First-principles data

1. PtNi5Ga2 (I4/mmm), Co substituting for Pt, 1 in 4: DFT-r2SCAN density of electronic states g(E) within roughly 0.4 eV on either side of the Fermi level 0.643 states/eV per atom, spin polarization near the Fermi level -54.26 %, net magnetic moment of the simulation cell (spin only) 9.089 μB, largest on-site spin moment 1.796 μB
2. tetragonal TaRh2Zn (I4/mmm), copper on the rhodium site (CuRh), 1 out of 16: BEEF-vdW density of electronic states g(E) within roughly 0.4 eV on either side of the Fermi level 0.417 states/eV per atom